Calculated properties

PBEsol run on Zr3NO [R-3, rhombohedral] (remark: without LO-TO splitting) finished: top optical phonon = 523 cm-1
PBEsol run on BaCuGa2 [Cmcm, orthorhombic] (remark: without LO-TO splitting) finished: top optical phonon = 212 cm-1